Simulation summary

Y4Zr3Ta4C8 in C2/m, #12 by r²SCAN (remark: the magnetic order is undecided) => site magnetic moment (max.) 0.11 μ_B, magnetization 0.06 T, modulus of the electron spin polarization P(EF) 35 %
K2Zn3Bi3 in P63/mcm, #193 by r2SCAN+rVV10 => site magnetic moment (max.) 0.03 μ_B, magnetization 0.01 T, modulus of the electron spin polarization P(EF) 51 %
Fe5Co9NiSi5 in P21, #4 by r²SCAN (remark: the magnetic order is undecided) => site magnetic moment (max.) 3.10 μ_B, magnetization 1.52 T, modulus of the electron spin polarization P(EF) 23 %, magnetic energy difference ΔE = E_other − EFM (lowest-energy other order) 4 meV per magnetic atom
Y3SiC in Cmcm, #63 by r²SCAN => site magnetic moment (max.) 0.14 μ_B, magnetization 0.13 T, modulus of the electron spin polarization P(EF) 57 %
Ti2Si in P63/mmc, #194 by r²SCAN (remark: the magnetic order is undecided) => site magnetic moment (max.) 0.27 μ_B, magnetization 0.00 T, modulus of the electron spin polarization P(EF) 0.00 %, magnetic energy difference ΔE = E_other − EFM (lowest-energy other order) -2 meV per magnetic atom
MnCo5Pt4 in P-1 by r²SCAN => site magnetic moment (max.) 3.76 μ_B, magnetization 1.34 T, modulus of the electron spin polarization P(EF) 32 %, magnetic energy difference ΔE = E_other − EFM (lowest-energy other order) 22.4 meV per magnetic atom
CuNiO2 in C2/m by r2SCAN+U => site magnetic moment (max.) 1.65 μ_B, magnetization 0.00 T, magnetic energy difference ΔE = E_other − EFM (lowest-energy other order) -102 meV per magnetic atom
Y3Co8Ge in P63/mmc by r²SCAN => site magnetic moment (max.) 1.87 μ_B, magnetization 0.66 T, modulus of the electron spin polarization P(EF) 52 %, magnetic energy difference ΔE = E_other − EFM (lowest-energy other order) 37 meV per magnetic atom
Mn6Co5Ga in Cmmm, #65 by r²SCAN => site magnetic moment (max.) 3.30 μ_B, magnetization 2.15 T, modulus of the electron spin polarization P(EF) 48 %, magnetic energy difference ΔE = E_other − EFM (lowest-energy other order) 71 meV per magnetic atom
Ba4CaLaFe6O16 in P4/mmm, #123 by r2SCAN+U => site magnetic moment (max.) 3.75 μ_B, magnetization 0.00 T, modulus of the electron spin polarization P(EF) 0.00 %, magnetic energy difference ΔE = E_other − EFM (lowest-energy other order) -135 meV per magnetic atom
Li5V12O30 in Amm2 by r²SCAN (remark: the magnetic order is undecided) => site magnetic moment (max.) 0.36 μ_B, magnetization 0.06 T, magnetic energy difference ΔE = E_other − EFM (lowest-energy other order) -4 meV per magnetic atom
Fe5Ge3B in P63/mcm, #193 by r²SCAN => site magnetic moment (max.) 1.80 μ_B, magnetization 0.94 T, modulus of the electron spin polarization P(EF) 34 %, magnetic energy difference ΔE = E_other − EFM (lowest-energy other order) 5.6 meV per magnetic atom